Calculated properties

At the r2SCAN meta-GGA level, the (001) face of Ta-Pd-Cu compound TaPd10Cu4 (space group C2/m) (slab: large) shows an E_ads(O) from r2SCAN of 1.51 eV, an OH adsorption energy (r2SCAN) of 0.64 eV and an E_ads(O) − E_ads(OH) (r²SCAN) of 0.86 eV. According to r2SCAN meta-GGA, the (031) face of Ni-Pt compound Ni2Pt (space group Immm) (slab: large) has an E_ads(O) from r2SCAN of 0.04 eV. At the r2SCAN meta-GGA level, a (0001)-oriented 1T-PtTe2 surface shows an E_ads(O) from r2SCAN of 2.27 eV, an OOH adsorption energy (r2SCAN) of 4.46 eV and an E_ads(O) − E_ads(OOH) (r²SCAN) of -2.19 eV. According to r2SCAN meta-GGA, a (0001)-oriented CuTi24Hf8C20S16 surface (space group P3m1) (slab: large) has an E_ads(O) from r2SCAN of 2.07 eV. According to r2SCAN meta-GGA, the (100) face of PdSe2 (palladium selenide) (space group Pa-3) has an E_ads(O) from r2SCAN of 2.06 eV, a CO adsorption energy (r2SCAN) of -0.25 eV and an E_ads(O) − E_ads(CO) (r²SCAN) of 2.32 eV. At the r2SCAN meta-GGA level, Rh3In5GaTe (rhodium indium gallium telluride) (space group Fmm2) shows an E_ads(O) from r2SCAN of 0.36 eV, a CO adsorption energy (r2SCAN) of -1.72 eV and an E_ads(O) − E_ads(CO) (r²SCAN) of 2.07 eV. At the r2SCAN meta-GGA level, the (010) face of Co-Ni-Pt compound Co5Ni2Pt5 (space group P21/m) shows an E_ads(O) from r2SCAN of 0.73 eV. At the r2SCAN meta-GGA level, the (0001) face of Co-Rh-Ir compound Co2RhIr (space group R3m) (slab: large) shows an E_ads(O) from r2SCAN of 0.62 eV. At the r2SCAN meta-GGA level, the (131) face of Ni-Rh-Pt compound Ni3RhPt2 (space group Cmmm) shows an E_ads(O) from r2SCAN of 0.32 eV. At the r2SCAN meta-GGA level, Sr2Pd2Au15 (space group R-3m) shows an E_ads(O) from r2SCAN of 1.40 eV, an OOH adsorption energy (r2SCAN) of 3.16 eV and an E_ads(O) − E_ads(OOH) (r²SCAN) of -1.76 eV. According to r2SCAN meta-GGA, the (100) surface of MnCoPtSn (space group P4/nmm) has an E_ads(O) from r2SCAN of 0.24 eV. According to r2SCAN meta-GGA, the (001) face of Fe-Ir-Al compound Fe4Ir3Al (space group P21/m) (slab: large) has an E_ads(O) from r2SCAN of -0.13 eV. At the r2SCAN meta-GGA level, the (100) face of Mn-Fe-Co compound MnFeCo2 (space group P4/mmm) shows an E_ads(O) from r2SCAN of -1.02 eV. According to r2SCAN meta-GGA, a (11-22)-oriented low-temperature phase BiMn surface (slab: large) has an E_ads(O) from r2SCAN of 0.12 eV. At the r2SCAN meta-GGA level, Mo3B2 (molybdenum boride) (space group P4/mbm) (slab: large) shows an E_ads(O) from r2SCAN of -1.62 eV. According to r2SCAN meta-GGA, the (001) face of Ca-Hg-In compound Ca2Hg5In (space group Pmmn) has an E_ads(O) from r2SCAN of -0.34 eV, a CO adsorption energy (r2SCAN) of -0.50 eV and an E_ads(O) − E_ads(CO) (r²SCAN) of 0.17 eV. According to r2SCAN meta-GGA, the (001) surface of Ni3Pd (space group C2/m) (slab: large) has an E_ads(O) from r2SCAN of 0.37 eV. At the r2SCAN meta-GGA level, the (101) face of CuPt7Sn8Te8 (copper platinum tin telluride) (space group P1) (slab: large) shows an E_ads(O) from r2SCAN of 0.30 eV, a CO adsorption energy (r2SCAN) of -0.98 eV and an E_ads(O) − E_ads(CO) (r²SCAN) of 1.27 eV. According to r2SCAN meta-GGA, a (111)-oriented L12 Mn3Ge surface (space group Pm-3m) has an E_ads(O) from r2SCAN of -1.40 eV, an E_ads(C) from r2SCAN of 2.32 eV and a r2SCAN adsorption energy of C relative to that of O of 3.72 eV. At the r2SCAN meta-GGA level, the (001) face of Co-Ni-Pt compound CoNi3Pt2 (space group C2/m) (slab: large) shows an E_ads(O) from r2SCAN of -0.49 eV. At the r2SCAN meta-GGA level, the (001) face of Ag-Ti-Al compound Ag2TiAl (space group P2/m) (slab: large) shows an E_ads(O) from r2SCAN of 1.65 eV.